Computed values

(10-1) Zr2HfC3 surface (C2/m, No. 12), top layer Zr2HfC3, then Zr2HfC3 by r2SCAN -> tensile surface stress averaged over directions 3.0 N/m
(001) Cd2PdLa surface (Cmcm, No. 63), top layer Cd, then LaPd by r2SCAN -> tensile surface stress averaged over directions 0.8 N/m